| Compound | Space group | Method | Mixing energy relative to InGa4P4Sb and InGa4N4Sb in the Cm structure [meV per atom] |
|---|---|---|---|
| Ga4InP3NSb | Cm | r²SCAN | 25.19 |